crystal, space group, functional, elastic shear modulus [GPa], tensile modulus [GPa]
triclinic Co16MoO6(TeO4)(TeO6)3(TeO3)3, P1, r²SCAN+U+rVV10, 26, 69